- amorphous multicomponent oxide with In, Ga and Zn cations in a mole ratio of 1:1:4, Zn atom (neighbours O at 1.88, 2.08 and 2.11 Å; H at 1.63 Å; nearest metal Ga at 2.66 Å; 1.35 Å from the defect) at an O vacancy holding one H (charge -1; as H on metal; the missing O was bonded to 2 Ga and 2 Zn; nearest metals Zn at 1.3 Å, Ga at 1.9 Å, Ga at 2.4 Å, Zn at 2.5 Å and Zn at 2.9 Å): LAK ΔSCF on r2SCAN geometries (remark: not checked against measurements; a learned potential made the glass; metals trap two of the electrons, and in HSE06 such forms are almost never as stable as charge +1; without the cell's charged background, about 0.2 eV higher per unit of positive charge) Zn 2p BE shift vs. mean Zn BE of the defect-free film 0.48 eV
- amorphous In-Zn-O with In:Zn = 1:2, Zn atom (with a share of the trapped electrons; neighbours O at 2.00, 2.00 and 2.15 Å; nearest metal Zn at 2.35 Å; 3.92 Å from the defect) at interstitial H (charge -1; as a hydroxyl; nearest metals Zn at 2.2 Å, In at 2.5 Å, Zn at 2.5 Å, Zn at 2.6 Å and Zn at 2.7 Å): LAK ΔSCF on r2SCAN geometries (remark: not checked against measurements; a learned potential made the glass; it may ionize in a larger cell; metals trap two of the electrons, and in HSE06 such forms are almost never as stable as charge +1; includes a lasting rearrangement of the glass; without the cell's charged background, about 0.2 eV higher per unit of positive charge) Zn 2p BE shift vs. mean Zn BE of the defect-free film 0.10 eV
- amorphous In-Ga-Zn oxide (In:Ga:Zn = 2:1:2), metal atom (of those within 4 Å) whose 1s level changes most at an O vacancy (charge +2): r2SCAN ΔSCF (remark: not checked against measurements; a learned potential made the glass; without the cell's charged background, about 0.2 eV higher per unit of positive charge; some sites include a lasting rearrangement of the glass) average Zn 2p chemical shift for zinc bonded to 3 O (3 sites, relative to the mean zinc binding energy in the defect-free film) 0.93 eV, average Zn 2p chemical shift for zinc bonded to 4 O (9 sites, relative to the mean zinc binding energy in the defect-free film) 0.10 eV
- amorphous Ga-Zn-O with Ga:Zn = 5:1, nearest metal to an H on metal at an O vacancy holding one H (charge -1; with two electrons trapped on metals): HSE06 ΔSCF on r2SCAN geometries (remark: not checked against measurements; a learned potential made the glass; without the cell's charged background, about 0.2 eV higher per unit of positive charge) ΔEB(Zn 2p) relative to the Zn average in the defect-free film (mean of 4 sites where the atom is Zn) 0.08 eV, minimum Zn 2p core-level binding-energy shift over 4 Zn sites (relative to the Zn mean in the defect-free film) -0.22 eV, XPS binding-energy shift of Zn 2p from the zinc average in the defect-free film (highest value among 4 sites where the probed atom is Zn) 0.18 eV